DFT results

With r2SCAN meta-GGA, we obtain for Li₃GaF₆ (lithium hexafluorogallate) [Cm, No. 8] a ρ of 3.33 g/cm^3 and a crystal binding energy relative to isolated atoms of 4.34 eV/atom.
With r2SCAN+rVV10, we obtain for Ba2ZnF6 [I4/mmm] a ρ of 5.67 g/cm^3 and a crystal binding energy relative to isolated atoms of 4.99 eV/atom.
Calculations on LiOsAl₂ [P4/mmm, No. 123] with r2SCAN meta-GGA yield a ρ of 7.45 g/cm^3, an E_compound − E_competing phases of 71 meV per atom, a crystal binding energy relative to isolated atoms of 4.62 eV/atom and a N(E_F) of 0.21 per eV per atom.
With r2SCAN meta-GGA, we obtain for HfZrB₂O [R3m, No. 160] a ρ of 9.42 g/cm^3, an E_compound − E_competing phases of 109 meV per atom, a crystal binding energy relative to isolated atoms of 7.15 eV/atom and a N(E_F) of 0.16 per eV per atom.
Calculations on NaSn₂As₃ [Cmc2₁, No. 36] with DFT (PBEsol) yield a ρ of 4.84 g/cm^3.
With r2SCAN meta-GGA, we obtain for LiNiSi2 [Fm-3m] a ρ of 4.25 g/cm^3, a crystal binding energy relative to isolated atoms of 3.98 eV/atom and a N(E_F) of 0.385 per eV per atom.
Calculations on ZrMoO₂(PO₄)₂ [P4/n, No. 85] with r2SCAN+rVV10 yield a ρ of 4.10 g/cm^3 and a crystal binding energy relative to isolated atoms of 6.01 eV/atom.
Calculations on Hg₄ZrCl₆ [P3̄1m, No. 162] with r2SCAN+rVV10 yield a ρ of 6.92 g/cm^3, an E_compound − E_competing phases of 103 meV per atom, a crystal binding energy relative to isolated atoms of 2.68 eV/atom and a N(E_F) of 0.13 per eV per atom.